Computed values

* ordered Ba0.5Sr0.5Al2S2Se2 in C222, under 6 GPa pressure: HSE06+BSE refractive index at 589 nm with excitons 2.542